DFT results

1. Mn3Sn (space group P63/mmc), (0001) surface, 8.6 Å film: MACE-MPA-0 (machine-learned potential) surface energy 1.2 J/m2